First-principles data

We ran HSEsol on the (010) surface of In2Al2PSb3 (Cm) (4.4 Å film) and found that its ionization potential is 5.57 eV.
When the hexagonal SrRu2O6 (10-11) surface (No. 193) (slab thickness = 4.1 Å) is calculated with HSE06 hybrid DFT, the ionization potential is 6.18 eV.
When the trigonal Ca3N2 (11-20) surface (No. 164) (slab thickness = 11.5 Å) is calculated with HSEsol, the ionization potential is 3.28 eV.
We ran HSE06 hybrid DFT on the rhombohedral Zn5S2SeTe2 (11-20) surface (No. 160) (slab thickness = 4.0 Å) and found that its ionization potential is 6.32 eV.
When the orthorhombic RbLiBr2 (100) surface (No. 71) (slab thickness = 8.5 Å) is calculated with PBEsol+D3, the ionization potential is 6.06 eV.
When the monoclinic Cu2HgIn2S5 (010) surface (No. 8) (slab thickness = 5.9 Å) is calculated with r²SCAN+rVV10, the ionization potential is 4.90 eV.
We ran PBE0@PBE on the anti-CdCl2-type Cs2O (11-20) surface (slab thickness = 12.4 Å) and found that its ionization potential is 3.62 eV.
When the monoclinic Tl2CO3 (001) surface (No. 12) (slab thickness = 12.8 Å) is calculated with DFT-LDA, the ionization potential is 5.76 eV.